First-principles data

amorphous silicon oxycarbide with 9% C and no H (modelled as Si42C10O64), reaction Si-O + HBr → Si-Br + H-O of one molecule with one Si-O bond, at one 1.63 Å bond picked as typical, with the attacked Si bonded to 4 O, and the leaving O to 2 Si at an angle of 134° to the bond, with the molecule beside it, before it reacts
functional: r2SCAN+rVV10
remark: the glass is a bond-switching model
Bader atomic charge Q of the attacked silicon centre: 3.26 e
partial charge (Bader) on the leaving O: -1.63 e
Bader effective charge of the Br atom originating from the molecule: -0.16 e
partial charge (Bader) on the transferred H: 0.19 e

amorphous phase of La2Si2O7, reaction Si-O + HF → Si-F + H-O of one molecule with one Si-O bond, at one 1.64 Å bond picked for a low product, with the attacked Si bonded to 4 O, and the leaving O to 1 Si and 2 La at angles of 96° and 108° to the bond, in the product
functional: r2SCAN+rVV10
remark: a learned potential made the glass; other bonds change too
Bader atomic charge Q of the attacked silicon centre: 3.20 e
partial charge (Bader) on the leaving O: -1.36 e
Bader effective charge of the F atom originating from the molecule: -0.88 e
partial charge (Bader) on the transferred H: 0.63 e